HSE06+D3 predicts that GaCo2BiO5 (space group P2_1/c) has an energy of formation of -1.53 eV per atom.
r2SCAN+U gives WNi2O6 (space group P-1) (remark: the magnetic order is undecided) a net moment of 0.11 μB per atom.
DFT-r2SCAN gives OsBa2C2 (space group P6_3/m) a volume of 24.2 Å³ per atom.
DFT-r2SCAN predicts that Y2Sr2CP2 (space group P4/nmm) has an energy of formation of -1.10 eV per atom.
r2SCAN+rVV10 predicts that Pt3S2 (space group Immm) has a density of 12.35 g/cm³, an energy above competing phases of 188 meV/atom, a cohesive energy of 5.13 eV/atom and a states at Fermi level of 0.57 per eV per atom.
DFT-r2SCAN predicts that ScAuGeO5 (space group Cc) has an energy of formation of -1.79 eV per atom.
DFT-r2SCAN predicts that Rh8La3Li (space group R3m) has an energy of formation of -0.57 eV per atom.
DFT-r2SCAN predicts that NbSrO2 (space group I4/mmm) has a density of 5.82 g/cm³, an energy above competing phases of 81 meV/atom, a cohesive energy of 6.08 eV/atom and a states at Fermi level of 0.29 per eV per atom.
r2SCAN+U predicts that Ni6SiO8 (space group Fm-3m) has a volume of 9.5 Å³ per atom.
DFT-r2SCAN gives Sn3Co2Fe6Ti3Hf2 (space group R-3m) a largest atomic moment of 1.93 μB, a magnetisation of 0.00 T, a size of the spin polarisation at Fermi level of 0.00 % and a lead of parallel spins over the best other order of -14 meV per magnetic atom.
DFT-r2SCAN predicts that NiMnY2Si2 (space group P2_1/m) has a net moment of 0.00 μB per atom.
r2SCAN+U+rVV10 gives BiTiO3 (space group P41212) a net moment of 0.00 μB per atom.
DFT-r2SCAN gives BeGeO3 (space group R-3c) an energy of formation of -2.15 eV per atom.
DFT-HSE06 gives Re2Ba3O9 (space group C2) a mass that the first step gives off as O2 of 1.7 %.
DFT-r2SCAN predicts that Nb2Fe (space group Cmmm) has an energy of formation of 0.08 eV per atom.
DFT-r2SCAN gives Ti4V4N7 (space group I4/mmm) a shear modulus of 172 GPa and a Young's modulus of 418 GPa.
DFT-r2SCAN predicts that Hf(CO3)2 (hafnium(IV) carbonate) (space group Pa-3) has a density of 4.05 g/cm³, an energy above competing phases of 5 meV/atom and a cohesive energy of 6.47 eV/atom.
DFT-r2SCAN gives Ta3InN6 (space group C2/m) a density of 7.58 g/cm³, an energy above competing phases of 72 meV/atom, a cohesive energy of 6.47 eV/atom and a states at Fermi level of 0.03 per eV per atom.
QSGW with the vertex predicts that NbAlMg2O6 (space group R3) has a band gap by QSGW with the vertex of 7.02 eV and a least direct gap by QSGW with the vertex of 7.02 eV.
DFT-PBEsol gives CoAc2N2 (space group I4/mmm) a density of 9.78 g/cm³, an energy above competing phases of -17 meV/atom and a states at Fermi level of 0.54 per eV per atom.
r2SCAN+rVV10 gives GaSb3O6 (space group P2_1/c) a net moment of 0.00 μB per atom.
r2SCAN+U gives Mo3Fe5O12 (space group R-3) a volume of 10.9 Å³ per atom.
DFT-r2SCAN predicts that the (10-11) face of LiSiBO4 (space group R3) has a surface energy of 1.00 J/m².
DFT-r2SCAN gives FeCsSiO4 (space group Pmc2_1) a density of 3.90 g/cm³ and a cohesive energy of 5.41 eV/atom.